Computed values

RPBE on rescaled r²SCAN geometries run on Hf (P63/mmc, #194), fluorine at an interstitial site, minimum-energy position, CN = 6 (F–Hf), via dissociation of HF into dissolved F and free H2 (remark: not checked against measurements) finished: solution energy without ZPE correction = -0.31 eV, solution energy including r2SCAN zero-point energy = -0.37 eV